DFT results

[PBEsol ΔSCF on HSE06 geometries] non-crystalline Al2O3 layer over a non-crystalline InGaZnO4 underlayer, Al atom (bonded to 3 O at 1.72 to 1.87 Å and 1 N at 1.82 Å; bonded to the added N; 2.0 Å into the amorphous Al2O3 from the interface) at an O vacancy with added N (charge -1; 1.8 Å into the amorphous Al2O3 from the interface) in a stack (remark: atoms' shifts narrowly missed their lab check; one small model of the interface; the frozen core made Al's shifts 12% off in test molecules): Al 2p core-level shift relative to the same atom in the defect-free structure = -1.00 eV, Al 2p binding-energy shift excluding final-state screening, vs. the same atom with no defect = -0.85 eV, final-state component of the Al 2p CLS vs. the same atom in the defect-free cell = -0.15 eV